Calculated properties

At the DFT-r2SCAN level, the (10-11) surface of α-MoB2 (space group P6/mmm) (6.1 Å film) shows an E_surf of 1.1 J m-2. At the HSEsol level, PbSn₃O₈ (space group #65) shows a calculated maximum gap around the Fermi energy of 1.738 eV and a calculated ε(lowest unoccupied) − ε(highest occupied) of 1.738 eV.